Calculated properties

When sodium silver manganese hydride (NaAgMnH$_6$) [F$\bar{4}$3m] is calculated with WC, the net magnetic moment is 0.3 μB/atom.
When zirconium platinum cobalt silicide (Zr$_2$PtCo$_3$Si$_4$) [P$\bar{4}$m2] is calculated with PET-OMat-S (machine-learned potential), the bulk modulus is 179 GPa.